Simulation summary

BEEF-vdW on rescaled rev-vdW-DF2 geometries run on O in place of one Rh atom 4.3 Å below the Rh(111) surface, O relaxes off the site (remark: the same calculation in rev-vdW-DF2 missed its lab check on pure metals) finished: substitution energy (O taken from gaseous H2O minus H2, Rh returned to solid Rh) = 3.67 eV
r²SCAN+rVV10 on rescaled rev-vdW-DF2 geometries run on F in place of one Ir atom in the top plane of the Ir(100) surface, F relaxes off the site (remark: the same calculation in rev-vdW-DF2 missed its lab check on pure metals; the real surface reconstructs, unlike this one) finished: substitution energy (F taken from gaseous HF minus ½ H2, Ir returned to solid Ir) = 0.56 eV, segregation energy (from the like site 3.8 Å deep, negative if this site is favored) = -3.83 eV
PBEsol on r²SCAN geometries run on indium in place of an ruthenium atom in amorphous Ru₅₀Ta₅₀, unweighted average over sites (remark: not checked against measurements; a learned potential made the glass; only 2 sites gave a value) finished: substitution energy (against bulk In and bulk Ru) = 0.99 eV
BEEF-vdW on rescaled rev-vdW-DF2 geometries run on Sn in place of one Si atom 2.1 Å below the Ru/Si-terminated CsCl-type RuSi(110) surface (remark: the same calculation in rev-vdW-DF2 missed its lab check on pure metals) finished: substitution energy (Sn taken from solid α-Sn, Si returned to solid Si) = 2.26 eV, segregation energy (from the like site 4.2 Å deep, negative if this site is favored) = -0.01 eV